First-principles data

1. monoclinic Sr₂UCu₂S₅(010) surface in C2/m, t_film = 3.9 Å: DFT-r2SCAN largest atomic spin magnetic moment 1.919 Bohr magnetons
2. tetragonal LaCoNiAs₂(100) surface in I-4m2, t_film = 4.1 Å: PBEsol+DMFT calculated band gap 0.00 eV
3. cubic YPdAuIn in F-43m: DFT-r2SCAN lattice parameter a 6.852 Å, ρ_calc 10.47 g/cc, nearest-neighbor distance averaged over all atoms 2.967 Å, shortest interatomic contact 2.967 Å
4. monoclinic K₂S₂O₅ in P2₁/m: DFT (LDA) calculated band gap 3.39 eV
5. monoclinic Pd₅S₂(001) surface in C2/c, t_film = 5.3 Å: DFT-HSE06 density of electronic states g(E) within roughly 0.2 eV on either side of the Fermi level 0.394 states/eV per atom
6. Ir2CoZn in I-4m2, (100) surface, 9.2 Å film: DFT-PBEsol (remark: doubtful) magnetization M 0.22 μB/atom
7. tetragonal Ag₄SnSe₅ in I4/m: BEEF-vdW density of electronic states g(E) within roughly 0.2 eV on either side of the Fermi level 0.395 states/eV per atom
8. trigonal BaGa₂Ge₂ in P-3m1: DFT-r2SCAN calculated band gap 0.00 eV